C₆H₈O₄ (P1, No. 1) | r2SCAN+rVV10 | average net Bader charge per C atom: 0.50 e | average net Bader charge per H atom: 0.22 e | average net Bader charge per O atom: -1.19 e
Cu₆Pd₁₂Se (R3̄, No. 148) | r2SCAN meta-GGA | product of resistivity and electron mean free path along the least favourable axis: 20.1 ×10⁻¹⁶ Ω m²
Pd2Au3In2 (C2/m) | r2SCAN meta-GGA | density of states at the Fermi energy including spin-orbit interaction: 0.28 per eV per atom
Np₂CdTl₃O₉ (P3̄m1, No. 164) | r2SCAN meta-GGA | average electron effective mass: 19.00 m₀
C₁₂H₂₄MnN₁₀O₁₀ (P1̄, No. 2) | r2SCAN+rVV10 | second-order elastic constant C11: 24.2 GPa | second-order elastic constant C12: 17.8 GPa | second-order elastic constant C13: 13.0 GPa | second-order elastic constant C22: 29.7 GPa | second-order elastic constant C23: 19.6 GPa | second-order elastic constant C33: 67.7 GPa
tetragonal lead(II) titanate | r2SCAN meta-GGA | occupation n_6s per Pb atom: 1.8 | band center ε_6s − E_VBM of occupied Pb states: -5.64 eV | occupation n_6p per Pb atom: 0.9 | band center ε_6p − E_VBM of occupied Pb states: -3.65 eV | occupation n_3d per Ti atom: 2.0 | band center ε_3d − E_VBM of occupied Ti states: -3.67 eV
La₄SbAsTe₂ (P2/m, No. 10) | r2SCAN+rVV10 | product of resistivity and electron mean free path along the least favourable axis: 27.4 ×10⁻¹⁶ Ω m²
AmCoO₃ (C2/m, No. 12) | HSE06 hybrid DFT | max abs(m) in Am atomic spheres: 5.46 Bohr magnetons
Pd₅SiSb (P4/mmm, No. 123) | r2SCAN meta-GGA | G-modulus: 52.3 GPa | elastic modulus: 142 GPa | lateral contraction ratio ν: 0.36 | D_calc: 10.2 g/cm3 | bulk modulus: 167 GPa | universal anisotropy factor AU: 0.55
V₃SiC₂ (P6₃/mmc, No. 194) | r2SCAN meta-GGA | second-order elastic constant C11: 370 GPa | second-order elastic constant C12: 134 GPa | second-order elastic constant C13: 186 GPa | second-order elastic constant C33: 389 GPa | second-order elastic constant C44: 178 GPa
C2H4N8O2Zn (C2/c) | r2SCAN+rVV10 | G-modulus: 10.5 GPa | elastic modulus: 28.9 GPa | lateral contraction ratio ν: 0.37 | D_calc: 2.39 g/cm3 | bulk modulus: 27.6 GPa | universal anisotropy factor AU: 13
La2YScBi4 (P2/m) | r2SCAN+rVV10 | occupation n_6s per Bi atom: 1.6 | mean energy of the filled bismuth 6s states measured from the Fermi level: -10.55 eV | occupation n_6p per Bi atom: 3.8 | mean energy of the filled bismuth 6p states measured from the Fermi level: -2.05 eV